Calculated properties

the gas-phase protolysis BBr3 + HCOOH → BBr2OCHO + HBr by r2SCAN-D4//ωB97X-D3(BJ) -> enthalpy of reaction at 298 K -22.3 kJ/mol
N_O in amorphous In-Ga-Zn-O (In:Ga:Zn = 3:2:1), on the oxygen site formerly bound to gallium at 1.87 Å, zinc at 2.04 and 2.09 Å and indium at 2.10 Å by r²SCAN (remark: a learned potential made the glass; not checked against measurements, and a related check on crystals missed; a single hole may be bound too weakly; one site in one model; includes a lasting rearrangement of the glass) -> U_eff 0.25 eV
clean (111) surface of copper, HfCl4 adsorbed on a full inhibitor layer of trichloro(propyl)silane (bound by Si(nPr)Cl3 → SiC3H7Cl2* + Cl*; 2.0 per nm²), less one molecule per cell,, slab cell with a surface area of 1.48 nm² by transition-state theory on optB88-vdW//r2SCAN+rVV10 (remark: not checked against measurements; with estimated vibrations) -> Arrhenius activation energy of molecular desorption at 250 °C 1.18 eV, log10 of the molecular desorption rate constant in s⁻¹ at 150 °C 2.7, log10 of the molecular desorption rate constant in s⁻¹ at 250 °C 5.4, log10 of the molecular desorption rate constant in s⁻¹ at 350 °C 7.3
gaseous AlBr3⁺, doublet, cation of: aluminium tribromide by ωB97X-D3(BJ) -> Hirshfeld atomic charge of Al 0.60 e, lowest Hirshfeld (stockholder) charge at any one bromine centre 0.02 e, highest q_Hirshfeld among the Br atoms 0.19 e, Hirshfeld ρs(Al) 0.01, minimum Br atomic spin population (Hirshfeld) 0.00, maximum Hirshfeld net spin (α − β) at any one bromine centre 0.50
gaseous PtCp(OH), name: (cyclopentadienyl)(hydroxo)platinum by binary-encounter-Bethe (BEB) theory on Hartree-Fock orbitals with an ωB97M-V threshold (remark: not checked against measurements; Hartree-Fock's electronic state may differ from DFT's) -> peak electron-impact total ionization cross section (TICS) 18.0 Å², incident electron energy at maximum ionization cross section 80 eV
Mo–H bond scission of MoH* to Mo* + H* over the Si termination of tetragonal MoSi2(112) by r2SCAN+rVV10//rev-vdW-DF2 (remark: this method puts whole depositions too far uphill) -> reaction energy with each species adsorbed separately -0.07 eV
gas-phase reaction SnEt4 + H2O → SnEt3(OH) + C2H6 by PBE0-D3(BJ) (remark: not checked against measurements; the barrier from the reactants' complex may be much higher) -> enthalpy of activation at 298 K (one step, relative to separated reactants) 129.0 kJ/mol, single-step activation entropy from isolated reactants at T = 298 K, p = 1 bar -153 J/(mol K)
Ru(dmpd)2 adsorbed on Ru(0001) precovered with 7.5 NH per nm², 1.59 nm² cell, dmpd: 2,4-dimethylpentadienyl by rev-vdW-DF2 (remark: this method missed its lab check on clean surfaces; it binds differently on the clean surface) -> weakening of adsorption relative to the clean surface (positive if weaker) 0.85 eV
gas-phase reaction e + HCHO → CH2 + O⁺ + 2e by ωB97M-V//ωB97X-D3(BJ) (remark: not checked against measurements; unsure, as CCSD(T) disagrees) -> thermochemical threshold at 0 K 21.49 eV
Gd:ZrO2 in the antipolar Pbca phase, 6.25 cation% Gd, with compensating V_O on 1.56% of O sites, in-plane lattice fixed to the polar phase's (111) plane at -1% biaxial strain, most stable orientation of this phase, one Zr30Gd2O63 special quasirandom structure by HSE06 on r2SCAN+rVV10 geometries (remark: not checked against measurements) -> film energy relative to the polar orthorhombic phase (Pca2_1) film 0.1 meV per formula unit
thermally activated (plasma-free) ALD of Al3Ta on Al3Ta(110) with Al termination, exposures in the order Ta(CH3O)5, AlI3, H2, doses: 10 Pa for 2 s then 100 Pa for 10 s then 100 Pa for 10 s, with 5 s purges by a mean-field microkinetic model on RPBE//rev-vdW-DF2 (worse than guessing on published processes) (remark: this model missed its lab check; the model has no sink for the precursor's carbon, so any that stays limits growth; saturation is unsure, as dense layers rebuild the surface; no growth of Al3Ta, with solid Al2O3 favoured; that may be false, as this functional puts deposition too far uphill; not yet steady) -> net Al deposition per ALD cycle at 200 °C -0.069 atoms/nm², net Ta deposition per ALD cycle at 200 °C 0.053 atoms/nm², net Al deposition per ALD cycle at 300 °C -0.12 atoms/nm², net Ta deposition per ALD cycle at 300 °C 0.00 atoms/nm²
Al (Fm-3m), under a constant hydrostatic tension of 2 GPa, in tension along [100], other stresses relaxed, stress and strain counted from the hydrostatic state by r²SCAN (remark: not checked against measurements; in r2SCAN an instability sets in before the peak) -> theoretical tensile strength, taken at the first true-stress peak 13.3 GPa, engineering tensile strain at peak stress 30 %
AlCl3 on F-terminated wurtzite ZnO(10-10), 11.9 F per nm², coverage 0.75 per nm², reacted: split into AlCl2 (on F and O) and Cl (on Zn), 1 Al-Cl bond opened by HSE06-D3//r2SCAN+rVV10 (remark: not checked against measurements; counts from the monomer, though the vapour can be largely dimers; the surface is metastable, as it has a lower form; other products may be lower) -> reactive chemisorption energy, gas-phase reference (negative = exothermic) -2.80 eV
δ-Pd2Al3 (P-3m1) by RPBE + Boltzmann transport (remark: the same calculation in r2SCAN missed its lab check) -> phonon-limited electrical resistivity along a at 295 K 6.49 micro-ohm cm, ρc(295 K), phonon-limited 8.82 micro-ohm cm, directionally averaged electron-phonon resistivity at 295 K 7.12 micro-ohm cm
disordered RuO2 on Ru(0001) with an OH density of 3.8 nm⁻² (ruthenium native-oxide model), reaction O-H* + HfCl4 → O-HfCl3* + HCl at a full inhibitor layer of acetylacetone (enol) (bound by Hacac + OH* → C5H7O2* + H2O; 2.5 per nm²), less one molecule per cell,, slab cell with a surface area of 1.57 nm² by optB88-vdW//r2SCAN+rVV10 (remark: not checked against measurements; an unconfirmed saddle; its electronic state is in doubt; one patch of a glass that a learned potential made) -> ETS relative to the separated reactants -1.81 eV, activation energy from the adsorbed state 0.14 eV, shift of the transition-state energy by the inhibitor, inhibited less uninhibited surface, each at its best site -0.91 eV
8-layer stack of H-MoTe2 in AbA BcB CaC AbA BcB CaC AbA BcB stacking, stacking listed bottom to top, anions in uppercase by HSE06 on r2SCAN+rVV10 geometries (remark: not checked against measurements) -> change in average atomic-site electrostatic potential from layer 1 to layer 2 (numbered from the bottom up) -42.8 mV, change in average atomic-site electrostatic potential from layer 2 to layer 3 (numbered from the bottom up) -52.5 mV, change in average atomic-site electrostatic potential from layer 3 to layer 4 (numbered from the bottom up) -52.9 mV, change in average atomic-site electrostatic potential from layer 4 to layer 5 (numbered from the bottom up) -52.9 mV, change in average atomic-site electrostatic potential from layer 5 to layer 6 (numbered from the bottom up) -53.0 mV, change in average atomic-site electrostatic potential from layer 6 to layer 7 (numbered from the bottom up) -52.8 mV
aqueous half-reaction [Ru(C5H7O2)(H2O)4]²⁺ + e⁻ ⇌ [Ru(C5H7O2)(H2O)4]⁺, ligand, in any protonation state: acetylacetonate by r2SCAN-D4/SMD//B3LYP-D4 with no outer waters and a literature proton hydration energy (remark: the same calculation in ωB97M-V/SMD missed its lab check; the method's mean absolute error on like measurements is 0.26 V; a structure keeps a stray imaginary mode) -> standard reduction potential vs. SHE -0.04 V
isolated In⁰–Xe⁰ atom pair, minimum-energy electronic state among those found by scalar-relativistic r2SCAN -> HOMO level at 2.4 Å separation -2.72 eV, HOMO level at 2.6 Å separation -2.76 eV, HOMO level at 2.8 Å separation -2.80 eV, HOMO level at 3 Å separation -2.85 eV, HOMO level at 3.25 Å separation -2.91 eV, HOMO level at 3.5 Å separation -2.96 eV
bare Pt(111), one impact of a neutral 6.8 eV Xe atom, incident at 45° from the normal, on a line that passes 1.30 Å from Pt at the top and 0.93 Å from Pt at the top, slab at 0 K, depths below the host's highest atom, negative above it by r2SCAN molecular dynamics (remark: one trajectory, not a mean) -> kinetic energy of the target slab 403.5 fs into the simulation 1.43 eV
gas-phase reaction Rh(acac)(chd) → Rh(acac) + chd, acac: acetylacetonato, chd: 1,3-cyclohexadiene by a collision-limit estimate on ωB97M(2)//PBE0-D3(BJ) (remark: not checked against measurements; a ground state's spin is unsure) -> log10 of an upper bound on the high-pressure rate constant in s⁻¹ at 200 °C -17.6, log10 of an upper bound on the high-pressure rate constant in s⁻¹ at 300 °C -11.0, log10 of an upper bound on the high-pressure rate constant in s⁻¹ at 400 °C -6.4
NH2/NH-terminated β-Si3N4(0001) (6.0 NH2/nm², 6.0 NH/nm²), etch step (*N)2(*NH)SiBr + HF(g) → (*N)2SiBrF···*NH2 (HF adding across the Si-N back bond (to *NH)), 1.50 nm² slab model by rev-vdW-DF2//r2SCAN+rVV10 (remark: r2SCAN+rVV10 missed its lab check on barriers; a higher saddle may lie on the way) -> activation barrier relative to the adsorbed reactants 1.39 eV, TS energy relative to isolated reactants 0.73 eV
CH3C(CH3)O adsorbed on Ni(111) by RPBE//rev-vdW-DF2 (remark: the same calculation in rev-vdW-DF2 missed its lab check) -> adsorption energy (negative values indicate binding) 0.46 eV, formation energy relative to CH4(g), H2O(g) and H2(g) 3.64 eV
clean (110) surface of tungsten, reaction AlMe2(OiPr) → AlC4H10O* + CH3* (AlMe2(OiPr) = isopropoxodimethylaluminium), at a gas pressure of 10 Pa, in a 1.13 nm² simulation cell by transition-state theory on r2SCAN+rVV10 (remark: this method missed its lab check on sticking probabilities; an unconfirmed saddle; the product can fall back, so it assumes a further step that takes 1 s; with estimated vibrations) -> log10(r_net / s⁻¹) per site at 150 °C, competing reactions neglected 4.4, log10(r_net / s⁻¹) per site at 250 °C, competing reactions neglected 4.3, log10(r_net / s⁻¹) per site at 350 °C, competing reactions neglected 4.0, log10(r_net / s⁻¹) per site at 450 °C, competing reactions neglected 3.6
first transition state in the aqueous cleavage of the Si-O bond of Si(OH)F2-OSiH3 (a cluster model of SiO2) by F⁻ with NH4⁺, 3 further explicit waters, etchant at 1 mol/L, its parts already together, associative path; at this point: Si-F forms by B3LYP-D4/C-PCM -> distance between the central Si and the leaving O 1.617 Å, imaginary frequency magnitude 191 cm-1, forming Si–F bond distance 2.271 Å, entering group–reaction centre–leaving group angle 82 °
zinc-blende indium monophosphide (F-43m, cubic), indium–phosphorus divacancy (V(In)–V(P)), charge +1, spin 1/2, about Cs symmetry, nucleus: In with 4 P at 2.54 to 2.57 Å, 2.56 Å from the atom with the most spin by HSE06 -> atomic spin population (Voronoi partitioning) 0.001 electrons, Ns↑ − Ns↓ in the atom's PAW sphere -0.004 electrons, p-orbital spin population in the atom's PAW sphere -0.007 electrons, integrated d spin density inside the atomic PAW sphere 0.009 electrons
aqueous protolytic equilibrium [CeCl(H2O)7]²⁺ ⇄ [CeCl(OH)(H2O)6]⁺ + H⁺ by PBE0-D3(BJ)/SMD//B3LYP-D4 with 12 explicit outer waters (remark: the same calculation in ωB97M-V/SMD missed its lab check; the method's mean absolute error on like measurements is 2.2 log units) -> pK_a at 25 °C 8.2
gas-phase dissociative ionization e⁻ + SbH2(SMe) → SbH2⁺ + SMe + 2 e⁻ by r2SCAN-D4//ωB97X-D3(BJ) (remark: not checked against measurements) -> thermochemical threshold at 0 K 11.15 eV
4H-carborundum, fluorine-nitrogen pair (F(C)–N(i)), 4H polytype, charge +1, spin 1/2, on the hexagonal site of C, about Cs symmetry, nucleus: C with 4 Si at 1.85 to 1.89 Å, 2.64 Å from the atom with the most spin, mean of 2 alike by HSE06 (remark: a lower, rearranged state exists) -> ¹³C Fermi contact term a 3.31 MHz, dipolar part of the ¹³C hyperfine interaction, (A∥ − A_iso)/2 2.48 MHz, atomic spin population (Voronoi partitioning) 0.016 electrons, Ns↑ − Ns↓ in the atom's PAW sphere 0.001 electrons, p-orbital spin population in the atom's PAW sphere 0.010 electrons
ZrN/o-ZrO2/ZrN stack in short circuit ((001)-oriented Pca2_1 film, Zr-terminated (111) electrodes), 8 cation layers thick, ZrN (NaCl structure) strained to the film's in-plane lattice, single-domain state, abrupt interfaces, polarization zero at cubic fluorite by PBEsol with a finer k-mesh on r2SCAN+rVV10 geometries (remark: the same calculation in r2SCAN+rVV10 missed its lab check; the electrode is strained by up to 6.2%; a band edge is near the Fermi level in r2SCAN+rVV10, so carriers may spill into the film; includes any change in the interface's bonding) -> change in electron Schottky barrier height on polarization reversal (P away from minus toward the electrode) 0.27 eV
wurtzite AlN (P63mc), Zn on Al's site next to interstitial H, in its lowest form at each charge by HSEsol (remark: not checked against measurements) -> P_min (q = +1, EF at VBM), lowest principal value of the elastic dipole tensor Pij (P > 0 for expansion) 2.8 eV, elastic dipole P_mid (intermediate eigenvalue, positive for outward expansion of the crystal), charge +1, EF = VBM 8.9 eV, highest principal component of the elastic dipole tensor, P_max (charge state +1, Fermi level at the valence band maximum, positive for expansion of the host) 20.1 eV
rhombohedral lanthanum aluminium oxide, nitrogen interstitial (N(i)), in the lowest-lying minimum on its diffusion path by HSE06 (remark: rough, as the host's stress is far from linear; a rival form or path lies close; not checked against measurements) -> relaxation volume of the defect with charge -1, electron chemical potential at the VBM 15.7 Å^3, relaxation volume (charge state -1, electron reservoir at the CBM) 17.2 Å^3
Si(111) surface with each topmost Si atom bonded to one H atom, etch step (*Si)GeF3 + HCl(g) → *SiH + GeClF3(g) (HCl breaking the last Ge-Si back bond), 1.15 nm² slab model by RPBE//r2SCAN+rVV10 (remark: not checked against measurements) -> reactant adsorption energy (negative if bound) -0.01 eV, reaction energy from separated reactants to separated products 0.00 eV, energy change on forming the adsorbed products from the separated reactants 0.11 eV, energy required to desorb the volatile reaction product -0.11 eV